DFT results

According to PBEsol ΔSCF on r2SCAN geometries, Al on Zr's site next to Si on Zr's site in monoclinic ZrO2 [P21/c] (charge -1, atom: O with 1 Si at 1.66 Å, 1 Al at 1.98 Å and 1 Zr at 2.19 Å, 1.7 Å from the defect) (remark: such values missed their lab check) has an O 1s XPS chemical shift vs. the equivalent site in the defect-free crystal of 0.67 eV and a ΔE$_B$(O 1s) relative to the perfect-crystal O site average of 0.45 eV. At the PBEsol ΔSCF on HSE06 geometries level, an O atom (bonded to 2 Hf at 2.04 to 2.21 Å and 1 Zr at 2.06 Å; 5.1 Å from the defect's centre; 2.8 Å into the amorphous Hf0.5Zr0.5O2 from the interface) at an O vacancy (charge -2; 5.6 Å into the amorphous Hf0.5Zr0.5O2 from the interface) in a stack of amorphous Hf0.5Zr0.5O2 on amorphous SiO2 (remark: atoms' shifts narrowly missed their lab check; one small model of the interface; includes a wider rearrangement of the stack) shows an oxygen 1s binding energy minus its average over the interior of the amorphous Hf$_{0.5}$Zr$_{0.5}$O$_2$ lacking the defect of -0.37 eV, an initial-state term of the O 1s XPS chemical shift, measured from the mean peak position within the amorphous Hf$_{0.5}$Zr$_{0.5}$O$_2$ layer of the model without the defect of -0.45 eV and an O 1s CLS, screening part (ref. mean line inside defect-free a-Hf$_{0.5}$Zr$_{0.5}$O$_2$) of 0.08 eV. According to HSE06 ΔSCF, an O atom (bonded to 2 Zn at 1.87 to 1.96 Å and 1 In at 2.07 Å; 1.7 Å from the defect's centre; at the interface) at interstitial H (charge +1; 1.7 Å into the amorphous HfO2 from the interface) in a stack of a-HfO$_2$ on a-InGaZnO$_4$ (remark: atoms' shifts narrowly missed their lab check; one small model of the interface) has a core-level O 1s binding-energy shift (relative to the mean line inside the atom's own layer without the defect) of 0.31 eV. According to HSE06 ΔSCF, an O atom (bonded to 1 Zn at 1.98 Å and 2 Hf at 2.02 to 2.04 Å; 2.2 Å from the defect's centre; 1.5 Å into the amorphous HfO2 from the interface) at an O vacancy with added NH (charge +2; 0.4 Å into the amorphous In3GaZn2O8 from the interface) in a stack of amorphous HfO2 on amorphous In3GaZn2O8 (remark: atoms' shifts narrowly missed their lab check; one small model of the interface; includes a wider rearrangement of the stack; the passivant doesn't stay bonded at the defect; a lower structure may be missing) has an O 1s BE shift vs. the same atom without the defect of 0.62 eV.